[rev-vdW-DF2] cyclo[C(CC)CHCHC(CH2)CHCH] adsorbed on Ru(0001) (remark: this method missed its lab check): formation energy w.r.t. CH4(g) + H2(g) = 7.92 eV
[RPBE//rev-vdW-DF2] SiF3 on Mo(321) (remark: the same calculation in rev-vdW-DF2 missed its lab check): E_form (ref. HF(g), SiH4(g), H2(g)) = -4.21 eV
[rev-vdW-DF2] Rh(CH2CHCHCH2)Cp adsorbed on Rh(211) precovered with 11.2 H per nm², A = 1.78 nm² (remark: this method missed its lab check on clean surfaces): formation energy (against Rh(CH2CHCHCH2)Cp(g)) = -2.84 eV
[DD-PBE0] oxygen interstitial in a-InGaZnO4, at a site where it rests at charge 0 as a peroxide ion, with O bonded to In at 2.15 Å, Ga at 2.20 Å, In at 2.30 Å, and O bonded to Ga at 1.95 Å, Zn at 2.13 Å, Fermi level at the conduction band minimum, against ½O2 (remark: a learned potential made the glass; not checked against measurements, and a related check on crystals missed; one site in one model; includes a lasting rearrangement of the glass): defect formation energy E^f[X^q] for q = -2 = -1.30 eV